Calculated properties

| crystal | system | theory | remark | net W growth per cycle (100 °C) [atoms/nm²] |
|---|---|---|---|---|
| thermal ALD of W on W(110) using WCl6 followed by AlH3(N(CH3)3) | doses: 10 Pa for 2 s then 100 Pa for 10 s, with 5 s purges | a mean-field microkinetic model on optB88-vdW//rev-vdW-DF2 (worse than guessing on published processes) | this model missed its lab check; some by-products' volatility is assumed; saturation is unsure, as dense layers rebuild the surface; no growth of W, with solid AlN favoured; that may be false, as this functional puts deposition too far uphill; the co-reactant alone keeps depositing its own metal; a gap in growth may be false, as a full layer can jam in the model | 0.00 |